At the HSE06 hybrid DFT level, a zinc dopant on a silicon site in 3C-CSi (total magnetic moment 2 μB for q = 0 and 1 μB for q = -1) (remark: the carrier changes its orbital on the way; from an extrapolated curve; such barriers missed their lab check, and real ones can be far lower) shows a ΔEb for hole capture, q = -1 (classical, from potential energy curves along the configuration coordinate) of 0.26 eV.
At the r2SCAN meta-GGA level, a rhodium dopant on an indium site in bixbyite In₂O₃ (Ia3̄, No. 206) (6-coordinate In site, mean In–O bond length 2.18 Å, spin-only moments 1 μB (charge +1) and 0 μB (charge 0)) (remark: the host also self-traps holes; such barriers missed their lab check, and real ones can be far lower) shows a ΔEb for hole capture, q = 0 (classical, from potential energy curves along the configuration coordinate) of 0.10 eV and a ΔEb for h⁺ capture (Marcus), initial charge state 0 of 0.06 eV.